[r2SCAN on r2SCAN+rVV10 geometries] hydroxylated monoclinic HfO2(001), with 7.6 bridging OH per nm², surface Hf atom (bonded to 6 O, and to F of the adsorbate; 1.1 Å below the adsorbate-free surface's top heavy atom) beside intact adsorbed XeF2, coverage 0.95 per nm² (remark: at best metastable, as a reacted form is lower): ground-state partial charge on Hf from Bader analysis = 2.64 e, net Bader charge of the core-ionized hafnium atom, core-hole charge included = 2.81 e